First-principles data

Formula & Space group & Case & Theory & Remark & Result & measured \\
\hline
MnFe2ZnN & P4/mmm & - & r²SCAN+rVV10 & - & mean atomic volume 11.3 Å³ per atom & - \\
scandium titanium germanide ScTiGe & P4/nmm & - & r2SCAN meta-GGA & - & mean atomic volume 18.5 Å³ per atom & - \\
W3N & P6322 & on the lattice of Ti3N & r²SCAN+SOC & - & DOS near E_F (about ±0.2 eV) 0.509 states/eV per atom & - \\
YSF (yttrium fluorosulfide) & Pnma & -3% biaxial strain parallel to (001) & r2SCAN meta-GGA & without LO-TO splitting & highest optical phonon frequency at Γ 479 cm⁻¹ & - \\
Li2ZnSnS3Se & P1 & - & HSE06 hybrid DFT & - & mean atomic volume 22.2 Å³ per atom & - \\
scandium zirconium tantalum oxide ScZrTaO6 & P42nm & +1.2% biaxial strain parallel to (001) & r2SCAN meta-GGA & without LO-TO splitting & highest optical phonon frequency at Γ 812 cm⁻¹ & - \\
iron rhodium cobalt silicide FeRhCoSi & F-43m & [001] axis strained uniaxially by +2% & MACE-MPA-0 (machine-learned potential) & - & mean atomic volume 12.3 Å³ per atom & - \\
cobalt aluminum fluoride CoAlF6 & R-3 & - & r2SCAN meta-GGA & - & magnetic moment 0.50 μ_B/atom & - \\
SnO2 (tin dioxide) & Pbca & biaxially strained by +1.5% in the (001) plane, cell otherwise fixed & r2SCAN meta-GGA & without LO-TO splitting & highest optical phonon frequency at Γ 703 cm⁻¹ & unstrained SnO2 (rutile, P42/mnm): highest zone-centre phonon = 776 cm⁻¹ (single crystal, B2g, Raman) \\
SnPbCd2SeTe3 & Pm & - & DFT (PBEsol) & - & directionally averaged hole effective mass (harmonic mean) 0.661 m0; arithmetic mean of the Voigt and Reuss shear moduli 12.22 GPa; Young's modulus (Voigt–Reuss–Hill average) 32.88 GPa; largest normal-mode wavenumber at the simulation cell's Brillouin-zone center 165.8 cm⁻¹; energy of mixing ΔE_mix (reference states: Pb2Cd2SeTe3 and Sn2Cd2SeTe3, both in space group Pm) -1.938 meV/atom; ν_H 0.346 & - \\
Mg-Sc-Hf-Ti compound Mg3Sc6HfTi2 & Cmmm & - & HISS+SOC & - & theoretical E_g 0.00 eV & - \\
ordered Ge0.5Si0.5C & P-4m2 & at 4 gigapascals & r2SCAN meta-GGA & without LO-TO splitting & highest optical phonon frequency at Γ 813 cm⁻¹ & - \\